Calculated properties

BaAg2GaSn (No. 129), (100) surface plane, 9.5 Å film by DFT-HSE06 => calculated band gap 0.00 eV
potassium uranate (No. 139), neutral U vacancy (V_U), 35-atom cell by DFT-r2SCAN => calculated gap between filled and empty levels 0.000 eV
D019 Co3Pt, (0001) surface plane, 8.2 Å film by r²SCAN+rVV10 (remark: doubtful) => density of states within about 0.2 eV of the Fermi level 0.787 states/eV per atom, spin polarisation near the Fermi level -51.91 %
Sn3Ge4S3Se4 (Cm), Li substituting for Ge (site 2 of 4), 1 in 12 by DFT-PBEsol => lattice constant a 7.020 Å, lattice constant b 3.943 Å, lattice constant c 22.89 Å, mean distance from the doped site to its 6 nearest neighbours 2.804 Å, change in volume per atom -0.946 %